Calculations on the neutral Mg self-interstitial in wurtzite magnesium oxide (36-atom supercell, O-rich conditions) with GGA-PBEsol yield an energy of formation of 9.88 eV.

Calculations on a corundum-type rhodium(III) oxide(0001) slab (film thickness 9.2 Å) with optB88-vdW yield an E_vac − E_CBM of 4.79 eV.

Calculations on a HfZrCN(11-20) slab in R3m (film thickness 4.9 Å) with GGA-PBE yield a WF of 3.41 eV.

Calculations on tellurium in P3121 with DFT-LDA (remark: doubtful: the gap is so narrow that the bands may be crossed or inverted) yield a calculated band gap of 0.03 eV. Experiment gives it a band gap of 0.32 eV (300 K, direct).

With PET-OMat-S (machine-learned potential), we obtain for TiNbInC in P-6m2 an elastic stiffness coefficient c44 of 89.64 GPa.

Calculations on a Mn dopant on a Li site in B1 lithium bromide (x_Mn = 6.25%) with GGA-PBE yield an a-axis length of 5.522 Å, an average distance from the dopant site to its 6 nearest neighbors of 2.760 Å and a relative change in mean atomic volume of 0.518 %.

Calculations on a 2D slab of InGaS2 (indium gallium sulfide) with GGA-PBE yield an ionization energy of 6.34 eV.

With rev-vdW-DF2, we obtain for a neutral W interstitial in W3MoSe6Te2 in P-6m2 (36-atom cell) (remark: doubtful: the cells may differ in a second way, such as a distortion that only some of them made, so their differences needn't come from the stated change) a maximum host-atom displacement Δr_max of 1.827 Å.